V2O3F (Imma) by r2SCAN+U => energy above the convex hull 0.0 meV/atom, mass per unit volume 4.45 g/cc; vs measured: V2O3F (rutile, P42/mnm): density 4.57 g/cm³ (X-ray density, X-ray cell)
CsMgI3 (P63/mmc) by r2SCAN and r2SCAN+rVV10 => εs 8.2
CsAsF6 (R-3) by DFT-r2SCAN => Cs RMS displacement per axis at 298 K 0.183 Å, As RMS displacement per axis at 298 K 0.165 Å, F RMS displacement per axis at 298 K 0.216 Å
CaCTeO5 (Pbca), at 600 K by DFT-r2SCAN => lattice contribution to the thermal conductivity along a within one grain of size 100 nm 0.97 W/(m K), lattice thermal conductivity along the b axis within a single 100 nm grain 1.2 W/(m K), intragrain lattice thermal conductivity along c for a grain size of 100 nm 0.97 W/(m K)